Calculated properties

1. amorphous ternary oxide containing indium and zinc in a mole ratio of 2 to 1, O atom (bonded to 3 In and 1 Zn at 1.90 to 2.28 Å), pristine, quenched model 2: r2SCAN (remark: such values missed their lab check; a learned potential made the glass) ¹⁷O C_Q -0.90 MHz, asymmetry parameter η of the electric field gradient tensor 0.29
2. amorphous In-Ga-Zn oxide (In:Ga:Zn = 1:3:2), O atom (bonded to 1 In, 1 Ga and 2 Zn at 1.93 to 2.26 Å), defect-free, quenched sample 2: r2SCAN (remark: such values missed their lab check; a learned potential made the glass) ¹⁷O C_Q -3.36 MHz, asymmetry parameter η of the electric field gradient tensor 0.74
3. amorphous In-Ga-Zn-O (In:Ga:Zn = 2:1:1), O atom (neighbours Ga at 1.97 Å (which has 5 O), Zn at 1.97 Å (4 O), In at 2.06 Å (4 O), In at 2.51 Å (4 O); 2.74 Å from the defect) at an O vacancy holding one H (charge +1; as H on metal; the missing O was bonded to 3 In and 1 Zn; nearest metals Zn at 1.9 Å, In at 2.1 Å, In at 2.5 Å, In at 2.6 Å and Zn at 3.5 Å): r2SCAN (remark: such values missed their lab check; a learned potential made the glass; the sign means little, as η is near 1) ¹⁷O C_Q 3.56 MHz, asymmetry parameter η of the electric field gradient tensor 0.88
4. amorphous In-Ga-Zn oxide (In:Ga:Zn = 5:1:6), O atom (bonded to 2 In and 2 Zn at 1.98 to 2.38 Å), defect-free, quenched sample 1: HSE06 on r2SCAN geometries (remark: such values missed their lab check; a learned potential made the glass; the sign means little, as η is near 1) ¹⁷O C_Q 4.58 MHz
5. amorphous ternary oxide containing indium and gallium in a mole ratio of 1 to 5, O atom (bonded to 1 In and 2 Ga; 3.41 Å from the defect) at an O vacancy holding two H (charge +2; as one H on metal and a hydroxyl; the missing O was bonded to 3 Ga; nearest metals Ga at 2.0 Å, Ga at 2.2 Å, Ga at 2.6 Å, Ga at 3.2 Å and Ga at 3.4 Å): LAK on r2SCAN geometries (remark: such values missed their lab check; a learned potential made the glass) ¹⁷O C_Q 5.48 MHz
6. amorphous In-Ga-Zn-O (In:Ga:Zn = 5:1:3), O atom (bonded to 2 In and 2 Zn; 3.77 Å from the defect) at an O vacancy holding one H (charge +1; as H on metal; the missing O was bonded to 1 Ga and 2 Zn; nearest metals Ga at 1.8 Å, Zn at 2.0 Å, Zn at 2.3 Å, Zn at 2.9 Å and Zn at 3.2 Å): LAK on r2SCAN geometries (remark: such values missed their lab check; a learned potential made the glass) ¹⁷O C_Q 0.72 MHz
7. amorphous InGaZnO4 of low density (4.75 g/cm³), O atom (bonded to 2 In and 2 Zn; 2.84 Å from the defect) at an O vacancy holding two H (charge +2; as one H on metal and a hydroxyl; the missing O was bonded to 1 In and 3 Zn; nearest metals Zn at 1.9 Å, In at 1.9 Å, Zn at 2.0 Å, Zn at 3.1 Å and Zn at 3.2 Å): HSE06 on r2SCAN geometries (remark: such values missed their lab check; a learned potential made the glass) ¹⁷O C_Q 2.14 MHz
8. amorphous In-Ga-Zn-O (In:Ga:Zn = 3:1:1), O atom (bonded to 2 In and 1 Ga; 3.68 Å from the defect) at interstitial H (charge +1; as a hydroxyl; nearest metals In at 2.5 Å, Ga at 2.6 Å, In at 2.7 Å, In at 2.7 Å and In at 2.8 Å): LAK on r2SCAN geometries (remark: such values missed their lab check; a learned potential made the glass) ¹⁷O C_Q 4.05 MHz
9. amorphous In-Ga-Zn-O (In:Ga:Zn = 4:2:3), O atom (bonded to 2 Ga and 1 Zn at 1.84 to 2.03 Å), pristine, quenched model 5: r2SCAN with semicore states (remark: such values missed their lab check; a learned potential made the glass) ¹⁷O C_Q 3.48 MHz
10. amorphous ternary oxide containing gallium and zinc in a mole ratio of 2 to 1, O atom (bonded to 2 Ga and 1 Zn; to 2 Ga and 2 Zn without the defect; 2.92 Å from the defect) at an O vacancy holding one H (charge +1; as H on metal; the missing O was bonded to 2 Ga and 1 Zn; nearest metals Ga at 1.8 Å, Zn at 2.2 Å, Ga at 2.8 Å, Ga at 3.1 Å and Ga at 3.3 Å): LAK on r2SCAN geometries (remark: such values missed their lab check; a learned potential made the glass) ¹⁷O C_Q 4.82 MHz
11. amorphous In-Ga-Zn-O (In:Ga:Zn = 1:1:2), O atom (bonded to 1 Ga and 2 Zn; 2.77 Å from the defect) at interstitial H (charge -1; as H on metal; nearest metals Zn at 1.7 Å, Zn at 1.7 Å, Zn at 2.7 Å, In at 2.9 Å and Zn at 3.0 Å): LAK on r2SCAN geometries (remark: such values missed their lab check; a learned potential made the glass; usually not the lowest form at this charge) ¹⁷O C_Q 4.08 MHz
12. amorphous In-Ga-Zn-O (In:Ga:Zn = 4:1:1), O atom (bonded to 2 In and 2 Ga; 3.60 Å from the defect) at an O vacancy holding two H (charge 0; as two H on metals; the missing O was bonded to 2 In, 1 Ga and 1 Zn; nearest metals Ga at 2.0 Å, In at 2.4 Å, Zn at 2.4 Å, In at 2.5 Å and In at 3.2 Å): HSE06 on r2SCAN geometries (remark: such values missed their lab check; a learned potential made the glass) ¹⁷O C_Q 2.34 MHz
13. amorphous In-Ga-Zn-O (In:Ga:Zn = 3:1:2), O atom (bonded to 1 In, 1 Ga and 1 Zn; 2.91 Å from the defect) at an O vacancy holding one H (charge +1; as H on metal; the missing O was bonded to 3 In and 1 Zn; nearest metals Zn at 2.0 Å, In at 2.2 Å, In at 2.5 Å, In at 2.5 Å and In at 3.6 Å): LAK on r2SCAN geometries (remark: such values missed their lab check; a learned potential made the glass) ¹⁷O C_Q -3.14 MHz
14. amorphous ternary oxide containing indium and gallium in a mole ratio of 3 to 1, O atom (bonded to 1 In and 2 Ga; 3.15 Å from the defect) at an O vacancy (charge 0; the missing O was bonded to 4 In; nearest metals In at 1.8 Å, In at 2.2 Å, In at 2.3 Å, In at 2.4 Å and Ga at 3.6 Å): r2SCAN (remark: such values missed their lab check; a learned potential made the glass) ¹⁷O C_Q 5.84 MHz, asymmetry parameter η of the electric field gradient tensor 0.32
15. amorphous ternary oxide containing gallium and zinc in a mole ratio of 1 to 5, O atom (bonded to 1 Ga and 2 Zn; 2.40 Å from the defect) at interstitial H (charge -1; as a hydroxyl; nearest metals Zn at 2.4 Å, Zn at 2.4 Å, Zn at 2.4 Å, Ga at 2.9 Å and Zn at 2.9 Å): r2SCAN (remark: such values missed their lab check; a learned potential made the glass; metals trap two of the electrons, and in HSE06 such forms are almost never as stable as charge +1) ¹⁷O C_Q 4.71 MHz, asymmetry parameter η of the electric field gradient tensor 0.12
16. In2O3 in the amorphous phase, O atom (bonded to 4 In; 2.78 Å from the defect) (the lower in coupling of 2 such) at interstitial H (charge -1; as H on metal; nearest metals In at 1.8 Å, In at 2.3 Å, In at 2.5 Å, In at 2.5 Å and In at 3.2 Å): LAK on r2SCAN geometries (remark: such values missed their lab check; a learned potential made the glass; usually not the lowest form at this charge) ¹⁷O C_Q 2.45 MHz
17. amorphous In-Ga-Zn oxide (In:Ga:Zn = 3:2:1), O atom (of a hydroxyl; neighbours Ga at 1.88 Å (which has 5 O), In at 2.42 Å (5 O); H at 0.972 Å; 0.97 Å from the defect) at interstitial H (charge -1; as a hydroxyl; nearest metals Ga at 2.4 Å, In at 2.8 Å, In at 2.9 Å, In at 3.1 Å and Ga at 3.1 Å): r2SCAN (remark: such values missed their lab check; a learned potential made the glass; metals trap two of the electrons, and in HSE06 such forms are almost never as stable as charge +1; includes a lasting rearrangement of the glass) ¹⁷O C_Q -6.38 MHz, asymmetry parameter η of the electric field gradient tensor 0.80
18. amorphous In-Ga-Zn-O (In:Ga:Zn = 2:1:2), O atom (bonded to 4 In; 2.47 Å from the defect) at an O vacancy (charge +2; the missing O was bonded to 3 In; nearest metals In at 2.5 Å, In at 2.5 Å, In at 2.5 Å, In at 3.3 Å and Zn at 3.4 Å): LAK on r2SCAN geometries (remark: such values missed their lab check; a learned potential made the glass; includes a lasting rearrangement of the glass) ¹⁷O C_Q 2.59 MHz
19. amorphous In-Ga-Zn oxide (In:Ga:Zn = 1:1:4), O atom (bonded to 3 Zn; 3.17 Å from the defect) at an O vacancy (charge +2; the missing O was bonded to 1 In and 3 Zn; nearest metals Zn at 1.9 Å, Zn at 2.1 Å, In at 2.2 Å, Zn at 2.5 Å and Zn at 3.6 Å): HSE06 on r2SCAN geometries (remark: such values missed their lab check; a learned potential made the glass) ¹⁷O C_Q 5.19 MHz
20. amorphous ternary oxide containing indium and gallium in a mole ratio of 1 to 2, O atom (bonded to 3 Ga; 3.60 Å from the defect) at an O vacancy holding one H (charge +1; as H on metal; the missing O was bonded to 4 Ga; nearest metals Ga at 1.8 Å, Ga at 2.0 Å, Ga at 2.2 Å, Ga at 2.2 Å and Ga at 3.3 Å): HSE06 on r2SCAN geometries (remark: such values missed their lab check; a learned potential made the glass) ¹⁷O C_Q 6.24 MHz
21. amorphous ternary oxide containing indium and zinc in a mole ratio of 5 to 1, O atom (bonded to 3 In; 3.21 Å from the defect) at an O vacancy holding one H (charge +1; as H on metal; the missing O was bonded to 4 In; nearest metals In at 2.2 Å, In at 2.3 Å, In at 2.5 Å, In at 2.7 Å and Zn at 2.9 Å): LAK on r2SCAN geometries (remark: such values missed their lab check; a learned potential made the glass) ¹⁷O C_Q 4.43 MHz
22. amorphous In-Ga-Zn oxide (In:Ga:Zn = 2:2:1), O atom (bonded to 1 In and 2 Ga at 1.85 to 2.27 Å), defect-free, quenched sample 5: LAK on r2SCAN geometries (remark: such values missed their lab check; a learned potential made the glass) ¹⁷O C_Q 5.07 MHz
23. amorphous ternary oxide containing indium and zinc in a mole ratio of 1 to 2, O atom (bonded to 1 In and 3 Zn; 2.86 Å from the defect) at an O vacancy (charge 0; the missing O was bonded to 1 In and 3 Zn; nearest metals In at 1.3 Å, Zn at 1.7 Å, Zn at 2.4 Å, Zn at 2.6 Å and Zn at 3.5 Å): LAK on r2SCAN geometries (remark: such values missed their lab check; a learned potential made the glass) ¹⁷O C_Q 2.25 MHz